Simulation summary

[LDA] polar orthorhombic (Pca21) ZrO2 with Al on 6.25% of the cation sites and compensating vacancies on 1.56% of the O sites, (111) film, +2% biaxial strain, one Zr30Al2O63 SQS (remark: not checked against measurements): mean static permittivity (at fixed strain) = 29.3, static permittivity normal to the film (at fixed strain) = 31.5, mean optical permittivity = 5.35, static permittivity along the long axis a (at fixed strain) = 21.7, static permittivity along b (at fixed strain) = 30.1, static permittivity along the polar axis c (at fixed strain) = 36.3
[LDA] m-phase Hf0.5Zr0.5O2 (P21/c) containing aluminum at 9.38% and phosphorus at 9.38% of all cations, 0 GPa, Hf13Zr13Al3P3O64 quasirandom supercell, single configuration: mean static permittivity (at fixed strain) = 18.0, lowest principal static permittivity (at fixed strain) = 15.6, middle principal static permittivity (at fixed strain) = 18.4, highest principal static permittivity (at fixed strain) = 20.0
[LDA] Al,F-codoped polar orthorhombic HfO2 (Pca2₁) with Al on 6.25% of cation sites and F on 3.12% of anion sites, 0 GPa, Hf30Al2O62F2 quasirandom supercell, single configuration: mean static permittivity (at fixed strain) = 22.0, static permittivity along the long axis a (at fixed strain) = 20.3, static permittivity along b (at fixed strain) = 23.2, static permittivity along the polar axis c (at fixed strain) = 22.5
[PBEsol] oxygen-deficient tetragonal HfO2 (P42/nmc), 4.69% of O sites vacant with no charge compensation, no applied stress or strain, modeled with a Hf32O61 cell (remark: the same calculation in r2SCAN+rVV10 missed its lab check; the cell is held, and may deform if free): mean static permittivity (at fixed strain) = 77.4, lowest principal static permittivity (at fixed strain) = 19.1, middle principal static permittivity (at fixed strain) = 101.5, highest principal static permittivity (at fixed strain) = 111.7
[PBEsol] defective monoclinic ZrO2 (P21/c) containing non-charge-compensated O vacancies, 3.12% of O sites, in-plane lattice fixed to that of the (001)-oriented polar phase under -2% biaxial strain, own lowest-energy orientation, Zr32O62 supercell (remark: not checked against measurements; the gap is narrow, which makes responses unsure): mean static permittivity (at fixed strain) = 20.3, static permittivity normal to the film (at fixed strain, with its long axis along the film's normal and its twofold axis in the film's plane) = 16.9, mean optical permittivity = 6.15, lowest principal static permittivity (at fixed strain) = 16.7, middle principal static permittivity (at fixed strain) = 21.5, highest principal static permittivity (at fixed strain) = 22.7
[PBEsol] polar orthorhombic (Pca21) HfO2 with Gd on 6.25% of the cation sites and compensating vacancies on 1.56% of the O sites, (001) film, +3% biaxial strain, one Hf30Gd2O63 SQS (remark: not checked against measurements): mean static permittivity (at fixed strain) = 27.4, static permittivity normal to the film (at fixed strain) = 28.5, mean optical permittivity = 5.05, static permittivity along the long axis a (at fixed strain) = 21.8, static permittivity along b (at fixed strain) = 32.0, static permittivity along the polar axis c (at fixed strain) = 28.5
[LDA] rutile-type TiO2 with 1 substitutional Mg on the Ti sublattice and 1 vacancy on the O sublattice per 16-formula-unit cell, lowest-energy configuration found, relaxed at zero stress, space group Cm, ideal rutile axes a ≤ b, single domain, clamped, 0 K (remark: the same calculation in r2SCAN+rVV10 missed its lab check; undoped rutile TiO2 comes out much too soft): mean static permittivity = 183, static permittivity along a = 132, static permittivity along b = 132, static permittivity along c = 284
[r²SCAN] polar orthorhombic (Pca21) ZrO2 with Cd on 6.25% of the cation sites and compensating vacancies on 3.12% of the O sites, 0 GPa, Zr30Cd2O62 quasirandom supercell, single configuration: mean static permittivity (at fixed strain) = 25.3, static permittivity along the long axis a (at fixed strain) = 21.9, static permittivity along b (at fixed strain) = 26.3, static permittivity along the polar axis c (at fixed strain) = 27.6
[r2SCAN+rVV10] P42/nmc-phase ZrO2 whose cation sites are 6.25% Dy and whose O sites are 1.56% vacant, the vacancies compensating the dopant, 0 GPa, Zr30Dy2O63 quasirandom supercell, single configuration (remark: this method missed its lab check): mean static permittivity (at fixed strain) = 41.2, lowest principal static permittivity (at fixed strain) = 20.9, middle principal static permittivity (at fixed strain) = 50.9, highest principal static permittivity (at fixed strain) = 51.8
[r²SCAN] Ce-doped polar orthorhombic HfO2 (Pca2₁) with Ce on 6.25% of cation sites, (001) film, +1% biaxial strain, one Hf30Ce2O64 SQS (remark: not checked against measurements): mean static permittivity (at fixed strain) = 24.1, static permittivity normal to the film (at fixed strain) = 24.6, mean optical permittivity = 4.85, static permittivity along the long axis a (at fixed strain) = 20.9, static permittivity along b (at fixed strain) = 26.8, static permittivity along the polar axis c (at fixed strain) = 24.6
[PBEsol] P42/nmc-phase Hf0.5Zr0.5O2 whose cation sites are 12.5% Nd and whose O sites are 3.12% vacant, the vacancies compensating the dopant, 0 GPa, Hf14Zr14Nd4O62 quasirandom supercell, single configuration (remark: the same calculation in r2SCAN+rVV10 missed its lab check; the tetragonal cell is distorted, and is tetragonal only on average): mean static permittivity (at fixed strain) = 38.4, lowest principal static permittivity (at fixed strain) = 27.2, middle principal static permittivity (at fixed strain) = 38.6, highest principal static permittivity (at fixed strain) = 49.4
[LDA] polar orthorhombic (Pca21) HfO2 with Sc on 6.25% of the cation sites and compensating vacancies on 1.56% of the O sites, (111) film, +3% biaxial strain, one Hf30Sc2O63 SQS (remark: not checked against measurements): mean static permittivity (at fixed strain) = 26.2, static permittivity normal to the film (at fixed strain) = 24.5, mean optical permittivity = 5.10, static permittivity along the long axis a (at fixed strain) = 21.0, static permittivity along b (at fixed strain) = 27.8, static permittivity along the polar axis c (at fixed strain) = 29.9
[LDA] Mg/F co-substituted rutile TiO2 (1 Ti-site Mg and 2 O-site F per 16 f.u.), lowest arrangement found, stress-free, space group C2/m, the ideal rutile cell's axes a ≤ b, single domain at 0 K and fixed strain (remark: the same calculation in r2SCAN+rVV10 missed its lab check; functionals disagree over twofold along one direction; functionals disagree on whether it's polar; the soft mode is very sensitive to the pseudopotentials; undoped rutile TiO2 comes out much too soft): mean static permittivity = 190, static permittivity along a = 139, static permittivity along b = 139, static permittivity along c = 292
[LDA] Hf0.5Zr0.5O2:(La,Ta) in the polar Pca2₁ phase, on 3.12% and 3.12% of cation sites respectively, 0 GPa, Hf15Zr15LaTaO64 quasirandom supercell, single configuration: mean static permittivity (at fixed strain) = 23.6, static permittivity along the long axis a (at fixed strain) = 20.8, static permittivity along b (at fixed strain) = 26.0, static permittivity along the polar axis c (at fixed strain) = 24.0
[PBEsol] defective SrTiO3 in the perovskite structure with 2 H_int and 1 strontium vacancy per 4-formula-unit cell, lowest-energy config. found, zero-stress cell, s.g. Cm, pc axes a ≤ b ≤ c, monodomain, const. strain, 0 K (remark: the same calculation in r2SCAN+rVV10 missed its lab check; functionals disagree over twofold along one direction; the cell is polar, so this may be a frozen ferroelectric's response; omits the quantum motion that keeps real SrTiO3 non-polar): mean static permittivity = 51.7, static permittivity along a = 33.6, static permittivity along b = 87.9, static permittivity along c = 33.5
[r²SCAN] monoclinic (P21/c) HfO2 with In on 3.12% of the cation sites and Ta on 3.12% of the cation sites, stress-free, one quasi-random Hf30InTaO64 cell: mean static permittivity (at fixed strain) = 17.9, lowest principal static permittivity (at fixed strain) = 14.7, middle principal static permittivity (at fixed strain) = 18.6, highest principal static permittivity (at fixed strain) = 20.4
[LDA] perovskite SrTiO3 with 7 Ti replaced by Hf in a supercell of 8 formula units, constant-strain, single-domain values at 0 K for one stress-free quasirandom P-1 structure, pseudocubic axes ordered a ≤ b ≤ c (remark: the same calculation in r2SCAN+rVV10 missed its lab check; omits the quantum motion that keeps real SrTiO3 non-polar): mean static permittivity = 41.8, static permittivity along a = 42.6, static permittivity along b = 43.3, static permittivity along c = 39.5
[r2SCAN+rVV10 with PBEsol's Born charges and ε∞] anatase TiO2:Te (1 Te_Ti per 8 f.u.), stress-free, space group Cm, the ideal anatase cell's axes a ≤ b, single domain at 0 K and fixed strain (remark: this method missed its lab check; functionals disagree on whether it's polar; the cell is polar, so this may be a frozen ferroelectric's response): mean static permittivity = 51.3, static permittivity along a = 65.5, static permittivity along b = 57.9, static permittivity along c = 30.4
[LDA] polar orthorhombic (Pca21) HfO2 with Al on 6.25% of the cation sites, compensating vacancies on 1.56% of the O sites and uncompensated vacancies on 3.12% of the O sites, stress-free, one quasi-random Hf30Al2O61 cell (remark: not checked against measurements): mean static permittivity (at fixed strain) = 21.8, mean optical permittivity = 5.59, static permittivity along the long axis a (at fixed strain) = 19.3, static permittivity along b (at fixed strain) = 23.3, static permittivity along the polar axis c (at fixed strain) = 22.7
[PBEsol] perovskite phase of LaAlO3, (110) film coherently strained by +2% in plane, C2/c, pseudocubic frame with a ≤ b, monodomain at 0 K and fixed strain (remark: not checked against measurements): mean static permittivity = 29.6, static permittivity normal to the film = 27.5, static permittivity along a = 28.1, static permittivity along b = 28.1, static permittivity along c = 32.6
[LDA] Ca-substituted Ruddlesden-Popper Sr3Ti2O7 (2 Ca on Sr sites per 2 f.u.), lowest arrangement found, stress-free, space group Cc, the ideal Ruddlesden-Popper cell's axes a ≤ b, single domain at 0 K and fixed strain (remark: the same calculation in r2SCAN+rVV10 missed its lab check; the cell is polar, so this may be a frozen ferroelectric's response): mean static permittivity = 56.4, static permittivity along a = 71.2, static permittivity along b = 71.2, static permittivity along c = 26.6
[r²SCAN] tetragonal (P42/nmc) HfO2 with La on 3.12% of the cation sites, Sc on 3.12% of the cation sites and compensating vacancies on 1.56% of the O sites, stress-free, one quasi-random Hf30LaScO63 cell (remark: the same calculation in r2SCAN+rVV10 missed its lab check; the tetragonal cell is distorted, and is tetragonal only on average): mean static permittivity (at fixed strain) = 31.0, lowest principal static permittivity (at fixed strain) = 24.3, middle principal static permittivity (at fixed strain) = 32.5, highest principal static permittivity (at fixed strain) = 36.3
[r²SCAN] polar orthorhombic (Pca21) HfO2 with Al on 18.8% of the cation sites and compensating vacancies on 4.69% of the O sites, stress-free, one quasi-random Hf26Al6O61 cell (remark: the polar phase is strongly distorted; the cell is held, and may deform if free): mean static permittivity (at fixed strain) = 35.7, static permittivity along the long axis a (at fixed strain) = 20.1, static permittivity along b (at fixed strain) = 27.2, static permittivity along the polar axis c (at fixed strain) = 59.7
[r2SCAN+rVV10] O-deficient, N-doped tetragonal HfO2 (P42/nmc) with 3.12% N on anion sites and 1.56% compensating vacancies on O sites, in-plane lattice fixed to that of the (111)-oriented polar phase under 0% biaxial strain, own lowest-energy orientation, Hf32O61N2 supercell (remark: this method missed its lab check; the tetragonal cell is distorted, and is tetragonal only on average): mean static permittivity (at fixed strain) = 38.6, static permittivity normal to the film (at fixed strain, with its fourfold axis at about 55° to the film's normal) = 33.4, lowest principal static permittivity (at fixed strain) = 19.3, middle principal static permittivity (at fixed strain) = 40.2, highest principal static permittivity (at fixed strain) = 56.2
[LDA] W-doped monoclinic Hf0.5Zr0.5O2 (P21/c) with 6.25% of cation sites doped and charge-compensating cation vacancies on 3.12% of cation sites, 0 GPa, Zr15Hf14W2O64 quasirandom supercell, single configuration: mean static permittivity (at fixed strain) = 19.4, lowest principal static permittivity (at fixed strain) = 15.8, middle principal static permittivity (at fixed strain) = 20.6, highest principal static permittivity (at fixed strain) = 21.9
[r²SCAN] polar orthorhombic (Pca21) ZrO2 with Ba on 6.25% of the cation sites and compensating vacancies on 3.12% of the O sites, (111) film at +2% biaxial strain, one quasi-random Zr30Ba2O62 cell (remark: not checked against measurements; the polar phase is strongly distorted): mean static permittivity (at fixed strain) = 32.6, static permittivity normal to the film (at fixed strain) = 33.1, mean optical permittivity = 4.91, static permittivity along the long axis a (at fixed strain) = 23.6, static permittivity along b (at fixed strain) = 32.1, static permittivity along the polar axis c (at fixed strain) = 42.1
[LDA] polar orthorhombic (Pca21) Hf0.5Zr0.5O2 with Zn on 6.25% of the cation sites and compensating vacancies on 3.12% of the O sites, 0 GPa, Hf15Zr15Zn2O62 quasirandom supercell, single configuration: mean static permittivity (at fixed strain) = 23.6, static permittivity along the long axis a (at fixed strain) = 20.5, static permittivity along b (at fixed strain) = 24.3, static permittivity along the polar axis c (at fixed strain) = 26.1
[LDA] perovskite phase of BaTiO3, (001) film at +1% biaxial strain, space group Amm2, pseudocubic axes a ≤ b, single domain at 0 K and fixed strain (remark: the same calculation in r2SCAN+rVV10 missed its lab check; functionals disagree over twofold along one direction; the cell is polar, so this may be a frozen ferroelectric's response): mean static permittivity = 134, static permittivity normal to the film = 311, static permittivity along a = 46.4, static permittivity along b = 46.4, static permittivity along c = 311
[LDA] perovskite SrTiO3 supercell of 4 formula units with 2 Ti replaced by In and 1 O removed, lowest-energy config. found, zero-stress cell, s.g. Cm, pc axes a ≤ b ≤ c, monodomain, const. strain, 0 K (remark: the same calculation in r2SCAN+rVV10 missed its lab check; a very soft mode makes the permittivity uncertain along one axis; omits the quantum motion that keeps real SrTiO3 non-polar): mean static permittivity = 24.3, static permittivity along a = 30.3, static permittivity along b = 17.6, static permittivity along c = 25.0
[r²SCAN] (Mg, Nb)-codoped t-ZrO2 (P42/nmc) with dopants on 3.12% and 6.25% of cation sites, respectively, 0 GPa, Zr29Nb2MgO64 quasirandom supercell, single configuration (remark: the same calculation in r2SCAN+rVV10 missed its lab check): mean static permittivity (at fixed strain) = 60.2, lowest principal static permittivity (at fixed strain) = 18.4, middle principal static permittivity (at fixed strain) = 78.8, highest principal static permittivity (at fixed strain) = 83.5
[r2SCAN+rVV10] P42/nmc-phase ZrO2 whose cation sites are 3.12% Be and whose O sites are 1.56% vacant, the vacancies compensating the dopant, 0 GPa, Zr31BeO63 quasirandom supercell, single configuration (remark: this method missed its lab check; the cell is held, and may deform if free): mean static permittivity (at fixed strain) = 47.5, lowest principal static permittivity (at fixed strain) = 19.4, middle principal static permittivity (at fixed strain) = 56.6, highest principal static permittivity (at fixed strain) = 66.4
[PBEsol] anatase TiO2:Sn (1 Sn_Ti per 8 f.u.), (001) film at +2% biaxial strain, space group P2, the ideal anatase cell's axes a ≤ b, single domain at 0 K and fixed strain (remark: the same calculation in r2SCAN+rVV10 missed its lab check; functionals disagree on whether it's polar; the cell is polar, so this may be a frozen ferroelectric's response): mean static permittivity = 91.0, static permittivity normal to the film = 29.5, static permittivity along a = 122, static permittivity along b = 122, static permittivity along c = 29.6